Computed values

Calculations on the initial uptake of (1,3-cyclohexadiene)(p-cymene)ruthenium after the inhibitor (dimethylamino)trimethylsilane (100 Pa; a full layer wherever it stays) on clean Ru(0001) vs. amorphous SiO₂ with 4.1 OH/nm² (precursor gas at 10 Pa) with transition-state theory on r2SCAN+rVV10 (no better than guessing on published processes) (remark: this method missed its lab check on sticking probabilities; first steps on ideal surfaces, not a film's selectivity; one patch of a glass that a learned potential made; the limits are for a further step that takes 1 s or no time; the slab has a lower form; this approach missed its lab check on selectivity; uptake on Ru(0001) is rough; uptake on SiO2 is rough) yield a lower bound on log10(r_uptake on Ru(0001) / r_uptake on SiO₂) at 150 °C of 23.7, a lower bound on log10(r_uptake on Ru(0001) / r_uptake on SiO₂) at 250 °C of 19.2, an upper bound of log_10(r_Ru(0001)/r_SiO₂), r = uptake rate, at 150 °C of 25.5 and an upper bound of log_10(r_Ru(0001)/r_SiO₂), r = uptake rate, at 250 °C of 23.2.